Simulation summary

## V4Fe3Co3Al2 in I4/mmm
DFT (LDA) results
magnetization M: 0.29 μ_B/atom

## L10 NiPd
DFT-HSE06 results
magnetization M: 0.74 μ_B/atom

## L12 TiCo3
WC results
magnetization M: 0.66 μ_B/atom

## hexagonal Gd2O3, (10-10) in-plane biaxial strain of -1.2%
PBEsol+SOC results
magnetization M: 2.78 μ_B/atom

## CoPdSi in F-43m, cubic, constrained to the IrPdSi lattice
r2SCAN+rVV10 results
magnetization M: 0.13 μ_B/atom

## CuCoPd2As2 in P-4m2, tetragonal
r2SCAN+rVV10 results
magnetization M: 0.17 μ_B/atom

## ScCoMnGe2 in F222, orthorhombic
DFT-r2SCAN results
magnetization M: 0.79 μ_B/atom

## VIn2F4 in I4/mmm, tetragonal
DFT-r2SCAN results
magnetization M: 0.29 μ_B/atom